DFT results

an adlayer of CO on Si-terminated tetragonal MoSi2(112) (1.24 nm² cell) was studied in rev-vdW-DF2 (remark: not checked against measurements; the surface itself rearranges), where its adsorption energy per adsorbate averaged over the adlayer, 6.5 per square nanometre, negative if bound equals -0.72 eV, its adsorption energy per adsorbate averaged over the adlayer, 8.1 per square nanometre, negative if bound equals -0.71 eV and its adsorption energy per adsorbate averaged over the adlayer, 9.7 per square nanometre, negative if bound equals -0.67 eV.
Within optB88-vdW//rev-vdW-DF2, an adlayer of AlCl on W(110) (1.14 nm² cell) (remark: not checked against measurements; lies above a mixture of thinner and denser layers in rev-vdW-DF2) is found to have an adsorption energy per adsorbate averaged over the adlayer, 3.5 per square nanometre, negative if bound of -2.90 eV, an adsorption energy per adsorbate averaged over the adlayer, 5.3 per square nanometre, negative if bound of -2.95 eV and an adsorption energy per adsorbate averaged over the adlayer, 11.4 per square nanometre, negative if bound of -2.59 eV.
Within optB88-vdW//rev-vdW-DF2, the ruthenium (10-15) surface with adsorbed C6H6 (surface cell area 1.69 nm²) (remark: not checked against measurements) is found to have an adsorption energy per adsorbate averaged over the adlayer, 0.6 per square nanometre, negative if bound of -2.37 eV, an adsorption energy per adsorbate averaged over the adlayer, 1.2 per square nanometre, negative if bound of -2.35 eV, an adsorption energy per adsorbate averaged over the adlayer, 1.8 per square nanometre, negative if bound of -2.27 eV and an adsorption energy per adsorbate averaged over the adlayer, 2.4 per square nanometre, negative if bound of -2.22 eV.
Within RPBE//rev-vdW-DF2, an adlayer of C6H6 on Mo(321) (1.67 nm² cell) (remark: not checked against measurements) is found to have an adsorption energy per adsorbate averaged over the adlayer, 0.6 per square nanometre, negative if bound of -0.98 eV, an adsorption energy per adsorbate averaged over the adlayer, 1.2 per square nanometre, negative if bound of -0.95 eV, an adsorption energy per adsorbate averaged over the adlayer, 1.8 per square nanometre, negative if bound of -0.93 eV and an adsorption energy per adsorbate averaged over the adlayer, 2.4 per square nanometre, negative if bound of -0.69 eV.
the platinum (111) surface with adsorbed NO (surface cell area 1.29 nm²) was studied in RPBE//rev-vdW-DF2, where its adsorption energy per adsorbate averaged over the adlayer, 0.8 per square nanometre, negative if bound equals -1.37 eV, its adsorption energy per adsorbate averaged over the adlayer, 2.3 per square nanometre, negative if bound equals -1.33 eV, its adsorption energy per adsorbate averaged over the adlayer, 4.7 per square nanometre, negative if bound equals -1.19 eV, its adsorption energy per adsorbate averaged over the adlayer, 7.0 per square nanometre, negative if bound equals -1.04 eV, its adsorption energy per adsorbate averaged over the adlayer, 9.3 per square nanometre, negative if bound equals -0.95 eV and its adsorption energy per adsorbate averaged over the adlayer, 11.7 per square nanometre, negative if bound equals -0.75 eV.
Within r2SCAN+rVV10//rev-vdW-DF2, the cobalt (0001) surface with adsorbed AlCl (surface cell area 0.85 nm²) (remark: not checked against measurements; its magnetic state may differ from rev-vdW-DF2's) is found to have an adsorption energy per adsorbate averaged over the adlayer, 5.9 per square nanometre, negative if bound of -3.14 eV, an adsorption energy per adsorbate averaged over the adlayer, 7.1 per square nanometre, negative if bound of -3.16 eV, an adsorption energy per adsorbate averaged over the adlayer, 8.2 per square nanometre, negative if bound of -3.18 eV, an adsorption energy per adsorbate averaged over the adlayer, 9.4 per square nanometre, negative if bound of -3.21 eV and an adsorption energy per adsorbate averaged over the adlayer, 10.6 per square nanometre, negative if bound of -3.03 eV.
Within optB88-vdW//rev-vdW-DF2, NO adlayer on Si-terminated NiSi2(111) (surface cell area 1.15 nm²) (remark: not checked against measurements; the surface itself rearranges) is found to have an adsorption energy per adsorbate averaged over the adlayer, 0.9 per square nanometre, negative if bound of -1.77 eV, an adsorption energy per adsorbate averaged over the adlayer, 10.4 per square nanometre, negative if bound of -2.09 eV and an adsorption energy per adsorbate averaged over the adlayer, 13.0 per square nanometre, negative if bound of -1.72 eV.
Within r2SCAN+rVV10//rev-vdW-DF2, an adlayer of CO on Al-terminated γ-TiAl(110) (surface cell area 1.37 nm²) (remark: not checked against measurements; the slab's lower magnetic state isn't used) is found to have an adsorption energy per adsorbate averaged over the adlayer, 10.2 per square nanometre, negative if bound of -1.25 eV, an adsorption energy per adsorbate averaged over the adlayer, 13.1 per square nanometre, negative if bound of -1.09 eV, an adsorption energy per adsorbate averaged over the adlayer, 16.1 per square nanometre, negative if bound of -0.97 eV and an adsorption energy per adsorbate averaged over the adlayer, 17.5 per square nanometre, negative if bound of -0.92 eV.
N(CH3)3 adlayer on Al-terminated RuAl(100) (surface cell area 1.07 nm²) was studied in optB88-vdW//rev-vdW-DF2 (remark: not checked against measurements), where its adsorption energy per adsorbate averaged over the adlayer, 0.9 per square nanometre, negative if bound equals -1.05 eV, its adsorption energy per adsorbate averaged over the adlayer, 1.9 per square nanometre, negative if bound equals -1.01 eV and its adsorption energy per adsorbate averaged over the adlayer, 2.8 per square nanometre, negative if bound equals -0.99 eV.
C6H6-covered Si-terminated C54-TiSi2(111) (surface cell area 1.36 nm²) was studied in rev-vdW-DF2 (remark: not checked against measurements), where its adsorption energy per adsorbate averaged over the adlayer, 0.7 per square nanometre, negative if bound equals -0.47 eV, its adsorption energy per adsorbate averaged over the adlayer, 1.5 per square nanometre, negative if bound equals -0.49 eV, its adsorption energy per adsorbate averaged over the adlayer, 2.2 per square nanometre, negative if bound equals -0.50 eV and its adsorption energy per adsorbate averaged over the adlayer, 2.9 per square nanometre, negative if bound equals -0.52 eV.
an adlayer of tmeda on Al/Co-terminated CoAl(110) (0.91 nm² cell, tmeda: tetramethylethylenediamine) was studied in rev-vdW-DF2 (remark: not checked against measurements), where its adsorption energy per adsorbate averaged over the adlayer, 1.1 per square nanometre, negative if bound equals -1.30 eV and its adsorption energy per adsorbate averaged over the adlayer, 2.2 per square nanometre, negative if bound equals -0.96 eV.
Within optB88-vdW//rev-vdW-DF2, an adlayer of NO on Ni-terminated δ-Ni2Si(100) (axes b < a < c) (1.05 nm² cell) (remark: not checked against measurements) is found to have an adsorption energy per adsorbate averaged over the adlayer, 1.0 per square nanometre, negative if bound of -2.08 eV, an adsorption energy per adsorbate averaged over the adlayer, 3.8 per square nanometre, negative if bound of -2.12 eV, an adsorption energy per adsorbate averaged over the adlayer, 4.8 per square nanometre, negative if bound of -2.03 eV, an adsorption energy per adsorbate averaged over the adlayer, 5.7 per square nanometre, negative if bound of -1.94 eV, an adsorption energy per adsorbate averaged over the adlayer, 7.6 per square nanometre, negative if bound of -1.84 eV and an adsorption energy per adsorbate averaged over the adlayer, 9.6 per square nanometre, negative if bound of -1.71 eV.
CH3 adlayer on Si-terminated CoSi2(111) (surface cell area 1.12 nm²) was studied in rev-vdW-DF2 (remark: not checked against measurements; the surface itself rearranges; at best metastable in rev-vdW-DF2; a forced packing, past saturation; the thin slab's top layer has slid), where its adsorption energy per adsorbate averaged over the adlayer, 11.7 per square nanometre, negative if bound equals -1.67 eV.
an adlayer of N(CH3)3 on Al-terminated Al3Ti(110) (1.4 nm² cell) was studied in r2SCAN+rVV10//rev-vdW-DF2 (remark: not checked against measurements), where its adsorption energy per adsorbate averaged over the adlayer, 0.7 per square nanometre, negative if bound equals -1.13 eV, its adsorption energy per adsorbate averaged over the adlayer, 1.4 per square nanometre, negative if bound equals -1.07 eV and its adsorption energy per adsorbate averaged over the adlayer, 2.1 per square nanometre, negative if bound equals -0.99 eV.
N-terminated ε-TaN(10-11) with an adsorbed layer of NH3 (surface cell area 1.12 nm²) was studied in RPBE//rev-vdW-DF2 (remark: not checked against measurements), where its adsorption energy per adsorbate averaged over the adlayer, 0.9 per square nanometre, negative if bound equals -1.22 eV, its adsorption energy per adsorbate averaged over the adlayer, 3.6 per square nanometre, negative if bound equals -1.04 eV, its adsorption energy per adsorbate averaged over the adlayer, 4.5 per square nanometre, negative if bound equals -0.77 eV and its adsorption energy per adsorbate averaged over the adlayer, 5.4 per square nanometre, negative if bound equals -0.56 eV.
NH3* on Ru/Si-terminated RuSi(110) (CsCl-type) (surface cell area 0.97 nm²) was studied in rev-vdW-DF2 (remark: not checked against measurements), where its adsorption energy per adsorbate averaged over the adlayer, 8.2 per square nanometre, negative if bound equals -0.44 eV.